Computed values

Compound & Symmetry & Theory & Result \\
\hline
intermetallic Al8Pb & No. 139 & PET-MAD-S 1.6 (machine-learned potential) & polycrystalline shear modulus in the Voigt-Reuss-Hill approximation 20.02 GPa; isotropic Young's modulus in the Voigt–Reuss–Hill (VRH) scheme 55.24 GPa; elastic modulus C11 96.78 GPa; elastic modulus C12 69.61 GPa; elastic modulus C13 62.69 GPa; elastic modulus C33 107.1 GPa \\
intermetallic MgFePd6 & No. 65 & PET-OMat-S (machine-learned potential) & polycrystalline shear modulus in the Voigt-Reuss-Hill approximation 49.58 GPa; isotropic Young's modulus in the Voigt–Reuss–Hill (VRH) scheme 132.2 GPa; Γ-point frequency of the computational cell's topmost phonon branch 258.7 cm^-1; energy relative to the ordered I4mm structure 4.547 meV atom⁻¹; polycrystalline Poisson's ratio ν (Hill average) 0.333; longitudinal sound speed in the polycrystalline material 4.478 km s⁻¹ \\